DFT results

compound	space group	functional	width of hyperbolic range [eV]	mean interband ε2 from 800 to 2500 nm
AgSn2Se3S	R-3m	r2SCAN+rVV10	0.00	0.38
Ga₂Ag₂Ba	No. 129	r²SCAN	0.00	37
Ga₇Ni₄Ca₃	No. 12	r²SCAN	0.00	48
Ba6Mg5In	Immm	r²SCAN	0.00	24
Rh₃Er₂Ge	No. 166	r²SCAN	0.00	35
Na₁₁K	No. 191	r²SCAN	0.00	2.1
Sr2Rh5Zn12	R-3m	r²SCAN	0.00	46
Pt₈Sr₂Ge	No. 38	r²SCAN	0.00	45
Sn₂In₃	No. 71	r²SCAN	0.00	42
Ag2BiSbTe4	P2/m	r2SCAN+rVV10	0.00	13
Rh₂Mg₂Sc	No. 65	r²SCAN	0.00	38
CuIrCa₂N	No. 123	r²SCAN	0.00	16